First-principles data

CoAgAl [P3m1] | PBEsol | lattice constant a: 2.766 Å | lattice constant c: 6.288 Å | density: 7.723 g/cm³ | mean distance to the nearest neighbour: 2.513 Å